DFT results

HSE06//r2SCAN+rVV10 gives the reaction OH(surface) + HCl(g) → Cl(surface) + H2O(g) on hydroxylated monoclinic HfO$_{2}$(001), with 7.6 bridging OH per nm², after replacing 7.6 OH per nm² by Cl (1.05 nm² cell) (remark: not checked against measurements) a mean energy change of the reaction on going from zero to this coverage of 0.20 eV and a ΔE$_{r}$ averaged over the coverage interval starting at 5.7 nm⁻² and ending at this coverage of 0.57 eV.
transition-state theory on HSE06-D3(BJ)//r2SCAN+rVV10 predicts that the reaction N-H* + AlMe2(OiPr) → N-AlMe(OiPr)* + CH4 (first ligand exchange) on α-cristobalite SiO$_{2}$(101) with 4.9 × 10¹⁴ NH$_{2}$ groups per cm² (1.63 nm² cell) (remark: r2SCAN+rVV10 missed its lab check on barriers; the surface is metastable, as it has a lower form) has a common logarithm of the rate constant in s⁻¹ for the adsorbed reactant to cross the barrier at 100 °C of -5.4, a common logarithm of the rate constant in s⁻¹ for the adsorbed reactant to cross the barrier at 200 °C of -1.7, a common logarithm of the rate constant in s⁻¹ for the adsorbed reactant to cross the barrier at 300 °C of 0.7 and a common logarithm of the rate constant in s⁻¹ for the adsorbed reactant to cross the barrier at 400 °C of 2.3.
DFT (r2SCAN) gives N on Ge's site next to S on Ge's site in diamond-cubic Ge (Fd-3m) (at the measured lattice, charge +1, C3v symmetry, local vibrational mode: the only one, 2-fold degenerate) a harmonic wavenumber of 573 1/cm, a harmonic wavenumber for a supercell of 64 lattice sites with single-k-point sampling of 585 1/cm and a harmonic LVM frequency (defect nitrogen as ¹⁵N instead of ¹⁴N) of 555 1/cm.
RPBE//rev-vdW-DF2 gives the (112) face of WSi$_{2}$ (No. 139) (outer planes as cut: Si/Si/W/Si at depths of 0.0/0.7/1.3/2.0 Å, axes: 3.2 × 3.2 × 7.9 Å) (remark: not checked against measurements) a WF of 4.5 eV. Experimentally, WSi2 (I4/mmm) has a work function of 4.7 eV (approximate mid-value of reported values).